{"formula": "SiH3N(CH3)2 adsorbed on Si-terminated Mo3Si(110) precovered with 8.9 Cl per nm²", "case": "1.35 nm² cell", "xc": "rev-vdW-DF2", "remark": "this method missed its lab check on clean surfaces", "chemisorption or physisorption energy (negative if bound) [eV]": -0.43}
{"formula": "Al(CH3)2Cl on Al/Sc-terminated Al3Sc(111) with 7.7 preadsorbed Br atoms/nm²", "case": "surface cell area 1.16 nm²", "xc": "r²SCAN+rVV10//rev-vdW-DF2", "remark": "the same calculation in rev-vdW-DF2 missed its lab check on clean surfaces", "chemisorption or physisorption energy (negative if bound) [eV]": -0.53}
{"formula": "MoCl5 adsorbed on CH3-precovered Mo(321) with 7.2 CH3 per nm²", "case": "surface cell area 1.11 nm²", "xc": "RPBE//rev-vdW-DF2", "remark": "the same calculation in rev-vdW-DF2 missed its lab check on clean surfaces; the layer rearranges into a higher form than its reference, and a lower one may exist; the search may have missed a lower arrangement of the layer", "chemisorption or physisorption energy (negative if bound) [eV]": 0.67}
{"formula": "NH2 on the 2×1 reconstructed Si(100) surface terminated by one Br per dimer atom", "case": "adsorbed without dissociation, 0.85/nm²", "xc": "ωB97M-V//r²SCAN+rVV10", "remark": "not checked against measurements; at best metastable, as a reacted form is lower in r2SCAN+rVV10; a bond of the surface opens", "E_slab+ads − E_slab − E_ads,free [eV]": -1.61}
{"formula": "pyridine adsorbed on bare Re(0001)", "case": "coverage 0.95 per nm², intact", "xc": "vdW-DF2", "remark": "the same calculation in r2SCAN+rVV10 missed its lab check", "E_slab+ads − E_slab − E_ads,free [eV]": -0.50}
{"formula": "Ti(CH3)Cl3 on H-precovered (8.8 nm⁻²) Al-terminated γ-TiAl(110)", "case": "surface cell area 1.37 nm²", "xc": "rev-vdW-DF2", "remark": "this method missed its lab check on clean surfaces", "chemisorption or physisorption energy (negative if bound) [eV]": -2.42, "ΔE_ads relative to the clean surface (positive = weaker adsorption) [eV]": -0.06}
{"formula": "SiHCl3 on the clean rutile SnO2(110) surface", "case": "adsorbed without dissociation, 0.78/nm²", "xc": "HSE06-D3//r²SCAN+rVV10", "remark": "not checked against measurements; depends on the slab's thickness; at best metastable, as a reacted form is lower in r2SCAN+rVV10", "E_slab+ads − E_slab − E_ads,free [eV]": -1.20}
{"formula": "atomic F adsorbed on Si-terminated C54-TiSi2(111) precovered with 15.4 F per nm²", "case": "surface cell area 1.36 nm²", "xc": "r²SCAN+rVV10//rev-vdW-DF2", "remark": "the same calculation in rev-vdW-DF2 missed its lab check on clean surfaces; the surface itself rearranges; the layer rearranges into a lower form than its reference; an adsorbed state may be short-lived; the layer has a lower arrangement that the search missed; may include a further rebuilding of the surface", "chemisorption or physisorption energy (negative if bound) [eV]": -5.26}
{"formula": "adsorption system BH2OC(CF3)(CHC(CF3)(O)) on rhodium (100)", "xc": "RPBE//rev-vdW-DF2", "remark": "the same calculation in rev-vdW-DF2 missed its lab check; a lower, chelated state may have been missed; some starts fell apart, so it may be short-lived", "chemisorption or physisorption energy (negative if bound) [eV]": -0.38, "formation energy with respect to gaseous BH3, H2O, CH4, HF and H2 [eV]": 9.66}
{"formula": "atomic I adsorbed on Ir(111) precovered with 5.8 I per nm²", "case": "1.03 nm² cell", "xc": "optB88-vdW//rev-vdW-DF2", "remark": "the same calculation in rev-vdW-DF2 missed its lab check on clean surfaces", "chemisorption or physisorption energy (negative if bound) [eV]": -2.36, "ΔE_ads relative to the clean surface (positive = weaker adsorption) [eV]": 0.66}
{"formula": "N2 adsorbed on Ru(0001) precovered with 9.8 CO per nm²", "case": "1.02 nm² cell", "xc": "optB88-vdW//rev-vdW-DF2", "remark": "the same calculation in rev-vdW-DF2 missed its lab check on clean surfaces", "chemisorption or physisorption energy (negative if bound) [eV]": -0.69, "ΔE_ads relative to the clean surface (positive = weaker adsorption) [eV]": 0.04}
{"formula": "SiMe3Cl adsorbed on α-cristobalite SiO2(101) with 4.9 OCH3 per nm²", "case": "adsorbed without dissociation, 0.61/nm²", "xc": "r²SCAN+rVV10", "remark": "not checked against measurements; distant slab atoms move, so it may depend on the cell's size", "E_slab+ads − E_slab − E_ads,free [eV]": -0.40}